DFT results

r²SCAN+rVV10 gives the band of the skeletal bend at N bonded to two C and Hf (mixed with the skeletal bend at Hf bonded to two N and two O; one mode per cell) at the reacting site before the step (O)2Hf(NEtMe)2* + H2O → (O)2Hf(NEtMe)(OH)* + HNEtMe (earlier: Hf(NEtMe)4 binds at O-H and loses NEtMe as HNEtMe, then the grafted group loses NEtMe as HNEtMe to another O-H) on amorphous SiO2 surface carrying 4.1 × 10¹⁴ OH/cm² (lateral cell size 1.5 nm²) (remark: not checked against measurements; one small patch, and a learned potential made the glass) an infrared intensity (per cell, field normal to the surface) of 5.5 km/mol.
GGA-PBEsol predicts that the band of the Al-O stretch of OH bonded to two Al (one mode per cell) at the reacting site after the step O-H* + RuCp2 → O-Ru(C5H5)* + CpH on α-Al2O3(0001) (hydroxylated, bridging OH: 15.3 nm⁻²) (lateral cell size 1.4 nm²) (remark: not checked against measurements; the product may have lower forms; less sure, as it couples to atoms that were held) has an infrared intensity (per cell, field normal to the surface) of 0.2 km/mol.
rev-vdW-DF2 predicts that the band of the in-plane vibration of H bonded to three Mo (the lower in wavenumber of 2 such; one mode per cell) at the reacting site after the step N2H4 → NHNH2* + H* (N2H4 dissociates at a bond to H) on uncovered (110) face of molybdenum (lateral cell size 1.1 nm²) (remark: not checked against measurements; the product may have lower forms) has an infrared intensity (per cell, field normal to the surface) of 0.0 km/mol.
rev-vdW-DF2 gives the band of the skeletal bend at CH bonded to two C and Hf (mixed with the bend of CH bonded to two C and Hf; skeletal bend at Hf bonded to five C, two N and two Si; the higher in wavenumber of 2 such; one mode per cell) at the reacting site after the step HfCp(NMe2)3 → Hf(C5H5)(NMe2)2* + NMe2* on clean p(2×2)-reconstructed Si(100) surface with asymmetric dimers (lateral cell size 1.2 nm²) (remark: not checked against measurements; the product may have lower forms) an infrared intensity (per cell, field normal to the surface) of 0.3 km/mol.
GGA-PBEsol predicts that the band of the Hf-F stretch of F bonded to two Hf (mixed with the antisymmetric Hf-F stretch of F bonded to three Hf; the higher in wavenumber of 2 such; 9 modes per cell) on fluorinated monoclinic HfO2(-111), with 18.3 F per nm² (1.3 nm² cell) (remark: not checked against measurements; rough, from few k-points) has an infrared intensity (per cell, summed over both in-plane directions) of 590 km/mol.
GGA-PBEsol gives the band of the symmetric C-H stretch of CH3 bonded to N (6 modes per cell) at the reacting site after the step C-H* + Hf(NMe2)4 → C-Hf(NMe2)3* + HNMe2 on diamond(111), with one H on each top C atom (0.9 nm² cell) (remark: not checked against measurements; the product may have lower forms; rough, from few k-points) an infrared intensity (per cell, summed over both in-plane directions) of 900 km/mol.
rev-vdW-DF2 gives the band of the Hf-N stretch of NH2 bonded to Hf (one mode per cell) at the reacting site after the step N-Hf(NH2)(NMe2)2* + NH3 → N-Hf(NH2)2(NMe2)* + HNMe2 (earlier: Hf(NMe2)4 binds at N-H and loses NMe2 as HNMe2, then NH3 replaces the grafted group's NMe2 with NH2, releasing HNMe2) on β-Si3N4(0001) with surface densities of 6.0 nm⁻² for NH2 and 6.0 nm⁻² for NH (lateral cell size 1.5 nm²) (remark: not checked against measurements; the product may have lower forms; less sure, as it couples to atoms that were held) an infrared intensity (per cell, field normal to the surface) of 1.0 km/mol.
r²SCAN+rVV10 predicts that the band of the O-H stretch of OH bonded to Ga (one mode per cell) at the reacting site after the step O-H* + O-ZnEt* → (O)2Zn* + C2H6 (earlier: ZnEt2 binds at O-H and loses Et as C2H6) on amorphous InGaZnO4 with 6.9 OH per nm² (1.2 nm² cell) (remark: not checked against measurements; one small patch, and a learned potential made the glass; the product may have lower forms) has an infrared intensity (per cell, field normal to the surface) of 2.3 km/mol.
rev-vdW-DF2 gives the band of the antisymmetric deformation of SiH3 bonded to Ge (2 modes per cell) at the reacting site after the step SiH4(g) → SiH3* + H* (at the two atoms of one dimer (bare Ge and bare Ge)) on Ge(001)-(2×1):Cl surface (termination intact outside the sites involved) (lateral cell size 2.6 nm²) (remark: not checked against measurements; the product may have lower forms) an infrared intensity (per cell, field normal to the surface) of 2.7 km/mol.
r²SCAN+rVV10 predicts that the band of the symmetric Co-Cl stretch of Cl bonded to three Co (mixed with the motion of the slab's own bonds; one mode per cell) at the reacting site after the step MoO2Cl2 → MoO2Cl* + Cl* on uncovered (0001) face of cobalt (lateral cell size 0.8 nm²) (remark: not checked against measurements; the product may have lower forms) has an infrared intensity (per cell, field normal to the surface) of 0.4 km/mol.
GGA-PBEsol predicts that the band of the La-O stretch of O bonded to La and Mo (mixed with the Mo-O stretch of O bonded to three La and Mo; the higher in wavenumber of 2 such; one mode per cell) at the reacting site after the step MoO2Cl2 → MoO2Cl* + Cl* on bare hexagonal-structure La2O3(0001) slab (lateral cell size 1.2 nm²) (remark: not checked against measurements; the product may have lower forms) has an infrared intensity (per cell, field normal to the surface) of 36 km/mol.
rev-vdW-DF2 predicts that the band of the antisymmetric deformation of CH3 bonded to three Ru (the higher in wavenumber of 2 such; one mode per cell) at the reacting site before the step Me* + H* → CH4 (earlier: CH4 dissociates at a bond to H) on uncovered (0001) face of ruthenium (lateral cell size 1.0 nm²) (remark: not checked against measurements) has an infrared intensity (per cell, field normal to the surface) of 0.0 km/mol.
rev-vdW-DF2 predicts that the band of the rock of CH3 bonded to N (mixed with the antisymmetric N-C stretch of CH3 bonded to N; the lower in wavenumber of 2 such; 12 modes per cell) at the reacting site after the step Hf(NMe2)4 → Hf(NMe2)3* + NMe2* on bare AlN(10-10) (0.9 nm² cell) (remark: not checked against measurements; the product may have lower forms) has an infrared intensity (per cell, field normal to the surface) of 4.2 km/mol.
r²SCAN+rVV10 gives the band of the symmetric C-H stretch of CH3 bonded to Si (3 modes per cell) at the reacting site after the step S-H* + SiMe3(NMe2) → S-SiMe3* + HNMe2 on ZB ZnS(110) at a coverage of 1 H2S per top-layer Zn (2/3 as H2S*, 1/3 as SH* + H*) (lateral cell size 1.2 nm²) (remark: not checked against measurements; the product may have lower forms) an infrared intensity (per cell, field normal to the surface) of 8.9 km/mol.